* corundum (Al2O3), complex of an O-site vacancy and substitutional Mg on the Al site (V_O–Mg_Al), charge 0, spin 1/2, about C1 symmetry, nucleus: Al with 5 O at 1.80 to 1.96 Å, 2.91 Å from the atom with the most spin: HSE06 (remark: the isotropic part lacks core polarization) principal ²⁷Al hyperfine value (smallest in size) 46.1 MHz, principal ²⁷Al hyperfine value (middle in size) 46.2 MHz, principal ²⁷Al hyperfine value (largest in size) 70.5 MHz
* wurtzite AlN, substitutional C on the N site (C_N), charge +2, spin 1/2, about Cs symmetry, nucleus: Al with 3 N at 1.81 Å and 1 C at 2.00 Å, 2.0 Å from the atom with the most spin: HSE06 (remark: this charge is never the stable one; the ground state is unsure; the isotropic part lacks core polarization) principal ²⁷Al hyperfine value (smallest in size) -8.77 MHz, principal ²⁷Al hyperfine value (middle in size) -10.8 MHz, principal ²⁷Al hyperfine value (largest in size) -12.2 MHz
* rutile TiO2, substitutional Al on the Ti site (Al_Ti), charge +1, spin 1, about Cs symmetry, nucleus: Al with 6 O at 1.87 to 1.95 Å, part of the defect, 1.95 Å from the atom with the most spin: HSE06 (remark: the isotropic part lacks core polarization) principal ²⁷Al hyperfine value (smallest in size) -18.3 MHz, principal ²⁷Al hyperfine value (middle in size) -19.2 MHz, principal ²⁷Al hyperfine value (largest in size) -20.5 MHz
* monoclinic HfO2 (P21/c, monoclinic), substitutional Al on the Hf site (Al_Hf), charge 0, spin 1/2, about C1 symmetry, nucleus: Al with 6 O at 1.85 to 2.10 Å, part of the defect, 2.1 Å from the atom with the most spin: HSE06 (remark: a lower, rearranged state exists; the isotropic part lacks core polarization) principal ²⁷Al hyperfine value (smallest in size) -13.3 MHz, principal ²⁷Al hyperfine value (middle in size) -15.8 MHz, principal ²⁷Al hyperfine value (largest in size) -15.9 MHz
* rutile SnO2, complex of an O-site vacancy and substitutional Al on the Sn site (V_O–Al_Sn), charge +2, spin 1/2, about Cs symmetry, nucleus: Al with 5 O at 1.79 to 2.03 Å, part of the defect, 2.03 Å from the atom with the most spin: HSE06 (remark: the isotropic part lacks core polarization) principal ²⁷Al hyperfine value (smallest in size) -14.3 MHz, principal ²⁷Al hyperfine value (middle in size) -16.9 MHz, principal ²⁷Al hyperfine value (largest in size) -17.6 MHz